Calculated properties

Within DD-PBE0 on HSE06 geometries, Al-site Ag (Ag_Al) in w-AlN (charge -1, spin 1/2, about C3v symmetry, nucleus: Al with 4 N at 1.89 to 1.91 Å, 7.09 Å from the atom with the most spin) is found to have a ²⁷Al nuclear quadrupole coupling constant (NQCC) of 1.29 MHz and a Voronoi spin population of the atom of 0.004 electrons.